According to PBEsol, RbLiSnCl6 (space group P312) (+0.8% biaxial strain in the (0001) plane) has a strain energy per atom of 0.314 meV atom⁻¹ and an average in-plane normal stress (+ tensile, − compressive) of 0.212 GPa. At the PET-MAD-S 1.6 (machine-learned potential) level, Lu₂CrO₆ (space group I4̄2m) (strained +1.5% in shear between [110] and [001]) shows a strain energy per atom of 0.174 meV atom⁻¹ and a shear component of the stress tensor of 0.280 GPa. According to MACE-MPA-0 (machine-learned potential), Sc₂ZnSnO₆ (space group R3) (uniaxial strain ε = -2% along [0001]) has a strain energy per atom of 2.523 meV atom⁻¹ and a tension-positive uniaxial stress of -3.323 GPa. At the optB88-vdW level, ordered Cd₀.₅Mg₀.₅S (space group Pmn2₁) ([001] axis strained by +2.4%, remaining dimensions unchanged) shows a strain energy per atom of 2.587 meV atom⁻¹ and a tension-positive uniaxial stress of 1.636 GPa. According to PET-OMat-S (machine-learned potential), Ti₃InN (space group Pm3̄m) (biaxial ε∥ = +1%, (001) plane) has a strain energy per atom of 1.181 meV atom⁻¹ and an average in-plane normal stress (+ tensile, − compressive) of 1.301 GPa. According to PBEsol, ordered In₁.₅Ga₀.₅NAs (space group Cm) (biaxial ε∥ = -0.5%, (010) plane) has a strain energy per atom of 0.532 meV atom⁻¹ and an average in-plane normal stress (+ tensile, − compressive) of -0.871 GPa. According to PBEsol, InGa5Bi6 (space group P3m1) (-1% biaxial strain in the (0001) plane) has a strain energy per atom of 1.520 meV atom⁻¹ and an average in-plane normal stress (+ tensile, − compressive) of -0.792 GPa. According to LDA, Ca₂AuO₂Br (space group R3̄m) (under biaxial strain of -4.5% in the (0001) plane, other dimensions fixed) has a strain energy per atom of 44.54 meV atom⁻¹ and an average in-plane normal stress (+ tensile, − compressive) of -9.384 GPa.